Simulation summary

crystal, symmetry, theory, density of states at the Fermi energy [per eV per atom]
TmIr₃B₂, P6/mmm, r²SCAN, 0.28
Ba2Mg6Sn3, P-62m, r²SCAN, 0.34
Co₅RhPt₂, I4mm, r²SCAN, 0.53
Ti₅ZnSb₃, P6₃/mcm, r²SCAN, 0.46
Cs₂CaCu₃F₁₂, R3̄m, r²SCAN, 0.22
La₂Cu₄Ge₃As, P4mm, r²SCAN, 0.15
Na3Tl5, I4/mmm, r²SCAN, 0.45
Pb2CuPuS5, Cmc21, r²SCAN, 0.40
IrZn4, Im-3m, r²SCAN, 0.48
Zr4Co3Zn, Pmm2, r²SCAN, 0.61
EuPdGe3, I4mm, r²SCAN, 0.41
Sc₃Co₈Ga, R3m, r²SCAN, 1.00